Computed values

Within HSE06, GaAl3BAs5 in R3m (R3m order with 21% unlike pairs) is found to have a cell volume per atom of 21.0 Å³ per atom.
rhombohedral TiZr3C3 (titanium zirconium carbide) in R3m was studied in PBEsol, where its density of states within about 0.2 eV of the Fermi energy equals 0.381 states/eV per atom.
Within GFN1-xTB (tight binding), tetragonal PbGe7 (lead germanide) in P-4m2 is found to have a lowest q = 0 optical phonon frequency ν_opt (minus sign if imaginary) of 29.05 1/cm.
Within TASK, monoclinic V3Te2Se4 in Cm (-1% uniaxial strain parallel to [010]) is found to have a density of states within about 0.2 eV of the Fermi energy of 0.460 states/eV per atom.